Simulation summary

Within DFT (PBEsol), LaNiSb (F-43m) is found to have a volume of 23.1 Å³ per atom.
ordered Sr3Al2As0.5P3.5 (P1, triclinic) was studied in hybrid DFT (HSE06) (remark: doubtful: it includes the strain energy of another functional's geometry), where its mixing energy relative to Sr3Al2P4 and Sr3Al2As4 in the C2/c structure equals -3.050 meV atom⁻¹.
Within DFT (PBEsol), SnSiC (P-3m1, trigonal) (uniaxial strain ∥ [1-100]: +1.5%) is found to have a volume of 17.8 Å³ per atom.
ScAs3Se6 (R3m, rhombohedral) was studied in PET-OMat-S+D3(BJ) (machine-learned potential) (remark: without LO-TO splitting), where its highest phonon wavenumber at q = 0 (without LO–TO splitting) equals 300 cm^-1.
Pb2ScNbO6 (R-3, rhombohedral) was studied in DFT-LDA (remark: doubtful: it includes the strain energy of another functional's geometry), where its formation energy per atom equals -2.63 eV atom⁻¹.
MgBeSe2 (P-4m2, tetragonal) was studied in DFT (r2SCAN), where its density equals 3.701 g/cm3, its ⟨dNN⟩ equals 2.352 angstrom, its mean nearest-neighbour (NN) distance of magnesium for a coordination number of 4 equals 2.535 angstrom and its mean nearest-neighbour (NN) distance of beryllium for a coordination number of 4 equals 2.291 angstrom.
Within DFT (r2SCAN), Pb3Si5Ge8 (R3m, rhombohedral) (cell parameters taken from Sn3Si5Ge8) is found to have a ⟨dNN⟩ of 2.425 angstrom and a mean Pb-site bond distance (CN = 4) of 2.619 angstrom.
Within DFT (PBEsol), KScIn2Br6 (R3, rhombohedral) is found to have a hole eff. mass (directional harmonic avg.) of 1.556 m₀, a GH of 3.08 GPa, a VRH Young's modulus of 8.59 GPa, an elastic modulus C11 of 23.41 GPa and an elastic modulus C12 of 19.25 GPa.